Simulation summary

Formula, Symmetry, Case, Method, LDA energy relative to the lower-energy structure reported for its trial [meV per atom]
C15 ScIr2, No. 227, compare: structure, LDA against the same structure, 41
cubic ScF3, -, compare: structure, LDA against the same structure, 12
ZrPd2Zn, No. 225, compare: structure, LDA against the same structure, 52
TbAuSn, No. 186, compare: structure, LDA against the same structure, 29
Cs2Si2S5, No. 121, compare: structure, LDA against the same structure, 26
CrAsO4, No. 109, compare: structure, LDA against the same structure, -85
ZrCuZn, Imma, compare: structure, LDA against the same structure, 63
Cs2CrO4, C2/m, compare: structure, LDA against the same structure, 20
LiOH, No. 129, compare: structure, LDA against the same structure, 20
Rb2LiAlF6, No. 225, compare: structure, LDA against the same structure, 13
KTaO3, No. 46, compare: structure, LDA against the same structure, 114
YIr2Si2, P4/nmm, compare: structure, LDA against the same structure, 27
Li3NbO4, No. 13, compare: structure, LDA against the same structure, 4
TaIrSi, No. 216, compare: structure, LDA against the same structure, 125
FeBO3, Pnma, compare: structure, LDA against the same structure, 84
Ba2CrPaO6, No. 127, compare: structure, LDA against the same structure, 45
BaRh2Zn, No. 166, compare: structure, LDA against the same structure, -32
BaTiO3, No. 36, compare: structure, LDA against the same structure, 50
MnO2, No. 10, compare: structure, LDA against the same structure, 85